Computed values

Task: estimate the PET-OMat-S (machine-learned potential) result for orthorhombic F4FeMg (Cmmm).
Answer: lowest Γ-point phonon frequency excluding acoustic modes (imaginary reported as negative) 63.07 cm-1

Q: What does PBE+D3(BJ) give for In substituting for Ge (site 2 of 2) in Ge3N4 (P31c) (1 in 12) (remark: doubtful: it includes the strain energy of another functional's geometry)?
A: The ΔE_sub is 2.9 eV.

Q: What does r2SCAN meta-GGA give for the (110) face of tetragonal C2TaV (P4/mmm) (8.6 Å thick film)?
A: The E_vac − EF is 3.7 eV.

Q: What does DFT (PBEsol) give for the (11-20) face of WC-type CCr (5.3 Å thick film) (remark: doubtful)?
A: The average nearest-neighbor distance ⟨dNN⟩ is 1.926 Å, the z_max − z_min of the slab's atomic positions is 3.804 Å and the minimum nearest-neighbour distance is 1.871 Å.

Task: estimate the HSE06+D3(BJ) result for the (100) surface of AgP2 (P21/c) (11.3 Å film).
Answer: calculated band gap Eg 1.8 eV

Q: What does r²SCAN+rVV10 give for monoclinic Cr2O2Se2Zn (Cm)?
A: The maximum spin magnetic moment on a single atom is 2.581 Bohr magnetons.

Q: What does DFT-LDA give for the (110) surface of cubic KBH4 (F-43m) (9.5 Å film)?
A: The calculated lowest direct bandgap is 5.466 eV.

Q: What does DFT (PBE) give for the In_Li⁰ defect (next to 4 Ir and 4 Li) in cubic InIrLi2 (F-43m) (32 atoms per supercell)?
A: The electronic DOS in a window of about ±0.4 eV centered on the Fermi energy is 0.334 states/eV per atom.

Task: estimate the PW91 result for the V_Al⁰ defect (site 1 of 5) in trigonal Al10TaW (P312) (36 atoms per supercell) (remark: doubtful).
Answer: electronic DOS in a window of about ±0.4 eV centered on the Fermi energy 0.386 states/eV per atom

Q: What does PBE+D3(BJ) give for trigonal MoSSe3W (P3m1)?
A: The Hill-averaged shear modulus GH is 44.55 GPa, the aggregate Young's modulus Y (VRH) is 106.8 GPa, the energy of mixing ΔE_mix (reference states: WMoSe4 and WMoS4, both in space group P-6m2) is 14.11 meV per atom and the Hill-averaged Poisson ratio is 0.198.

Task: estimate the DFT (PBE) result for the (0001) surface of D019 Fe3Ge (P63/mmc) (4.2 Å film) (remark: doubtful: it includes the strain energy of another functional's geometry).
Answer: specific surface energy 1.9 J/m2

Q: What does SevenNet-0 (machine-learned potential) give for monoclinic CGe3Si6 (Cm)?
A: The E_form is 0.2 eV/atom.

Q: What does PET-OMat-S (machine-learned potential) give for the N_i⁰ defect in monoclinic AlGaIn2N4 (Pm) (32-atom simulation cell, with respect to the elemental phases)?
A: The defect formation energy is 3.0 eV.

Q: What does DFT-LDA give for In5GaAs6 (Pm)?
A: The E_form is -0.2 eV/atom.

Q: What does PET-OMat-S+D3(BJ) (machine-learned potential) give for the C_N defect (site 1 of 3) in trigonal Al5GaN6 (P31m) (sublattice concentration 1/18)?
A: The ΔE_sub is 4.4 eV.

Q: What does DFT (PBE) give for the Ta_Nb defect in cubic BIr6NbSc (F-43m) (sublattice concentration 1/4)?
A: The lattice constant a is 8.039 Å, the average nearest-neighbor distance at the 12-coordinate dopant site is 2.841 Å and the change in cell volume per atom is -0.005 %.